orthorhombic CoRuTi₂Si₂ [Pmn2₁] by DFT-LDA (remark: doubtful: it includes the strain energy of another functional's geometry) -> formation energy from the elements -0.84 eV atom⁻¹